Crystal, Symmetry, System, Theory, Remark, Result
free-standing (011) slab of polar orthorhombic (Pca21) Hf0.5Zr0.5O2 with 8 cation layers, -, "polar axis c, Hf and Zr in alternate planes, 1×2 cell, with 3 × (F⁻ added on the positive face and O replaced by F on the negative face) per 75 Å² cell", LDA on r2SCAN+rVV10 geometries, not checked against measurements; includes the effect of the field from its faces' net charge, "excess energy per surface area (mean of both faces, relative to the crystal and free HF and H2O at 0 K) 0.824 J/m²; energy relative to the bulk monoclinic (P21/c) phase and free HF and H2O at 0 K 284.4 meV per cation"
polar o-Hf0.5Zr0.5O2 co-doped on the cation sublattice with Ga (3.12%) and Ta (3.12%), -, "stress-free, one quasi-random Hf15Zr15GaTaO64 cell, uniform polarization reversal with oxygen crossing the cation planes, through Pbcm", HSE06 on r2SCAN+rVV10 geometries, not checked against measurements, switching barrier 178.1 meV per formula unit
gaseous digermane (Ge2H6), -, "Ge atom (bonded to 3 H and Ge; one of 2 alike), isolated molecule", r2SCAN+rVV10, -, bond length Ge-H 1.52 Å; bond length Ge-Ge 2.40 Å
zinc at the coincidence-lattice interface of copper (111) with the nitrogen-terminated (0001) face of WC-type TaN, -, "one solute atom per 0.66 nm², matched at 4:3 surface cells, rotated by 30°, TaN strained by -0.6% and -0.6%", RPBE, "not checked against measurements; an idealized interface, with no sites tried inside the TaN", segregation energy from a substitutional site in bulk Cu (negative if bound) (most stable site) -0.06 eV
Si2ON2, Cmc21, H_O, DD-RSH-CAM, this charge state isn't settled, "distance from the H atom to its nearest neighbour, Si (charge -2) 1.58 Å; displacement of the H atom from the lattice site (charge -2) 1.56 Å; distance from the H atom to its nearest neighbour, Si (charge -3) 1.53 Å; displacement of the H atom from the lattice site (charge -3) 1.98 Å"
Al3Cu2, P-3m1, r2SCAN structure, HSE06 + Boltzmann transport with a constant mean free path, the same calculation in r2SCAN missed its lab check, apparent carrier density from the size of the mean Hall coefficient at 295 K 2.44 ×10²² cm⁻³; Hall mobility at 295 K per nm of mean free path 1.86 cm²/(V s)
amorphous In-Ga-Zn oxide (In:Ga:Zn = 3:1:2), -, "O atom (bonded to 3 In; 2.10 Å from the defect) at an O vacancy (charge +2; the missing O was bonded to 3 In and 1 Zn; nearest metals In at 2.4 Å, In at 2.4 Å, In at 2.4 Å, Zn at 2.9 Å and In at 3.2 Å)", r2SCAN, such values missed their lab check; a learned potential made the glass, quadrupole coupling C_Q of ¹⁷O 4.18 MHz; field-gradient asymmetry η 0.45
B- and P-doped silica glass with B:P:Si = 3:2:14 (simulated as Si28B6P4O75), -, one Cl2 molecule, transition-state theory on r2SCAN on r2SCAN+rVV10 geometries, not checked against measurements; the glass is a bond-switching model; may hold only below about 10^5 Pa; uncertain by an order of magnitude or more; a real film may be far more permeable; in some cells a lower path may be missing, "log10 of the permeability in mol/(m s Pa) (dilute gas, 25 °C, median over 5 cells) -49.0"
an isolated pair of neutral Ge and Ag atoms, -, "lowest electronic state found, the interaction energy over the bare nuclei's repulsion", scalar-relativistic r2SCAN, not checked against measurements, screening function (0.3 Å apart) 0.129; screening function (0.35 Å apart) 0.101; screening function (0.4 Å apart) 0.0805; screening function (0.45 Å apart) 0.0651; screening function (0.5 Å apart) 0.0515; screening function (0.6 Å apart) 0.0330
alpha-Al2O3, R-3c, "(C_Al + V_O) complex, charge +1, C1 symmetry", HSE06 at r2SCAN's lattice, -, mean distance from C to 2 O neighbours (for the defect's C) 1.329 Å
HfN, Fm-3m, "hydrogen atoms randomly occupying nitrogen lattice sites, 5.8 per 100 lattice sites, or 12% of the N sites", PBEsol, -, density of states at the Fermi level 0.30 states/(eV atom)
SbF2⁻ formation by electron attachment to gas-phase SbOF2 with loss of a neutral oxygen atom, -, -, CCSD(T)//ωB97X-D3(BJ), not checked against measurements, thermochemical threshold energy at 0 K 1.78 eV